DFT results

Within r²SCAN on r²SCAN+rVV10 geometries, a vacuum-separated ZrO₂ (001) slab containing 6 cation layers and constructed from the monoclinic structure (space group P21/c) (2 HF(ads) per side per cell, cell area 27 Å²) (remark: not checked against measurements; sensitive to the arrangement of H) is found to have a magnitude of the vacuum-level step across the film of 0.00 eV.

an unsupported 8-cation-layer (110) slab cleaved from ferroelectric o-HfO₂ (Pca21) (polarization along c, HF adsorbed on both sides, 3 per side per 36 Å² surface cell) was studied in LDA on r²SCAN+rVV10 geometries (remark: not checked against measurements; sensitive to the arrangement of H), where its magnitude of the vacuum-level step across the film equals 0.01 eV.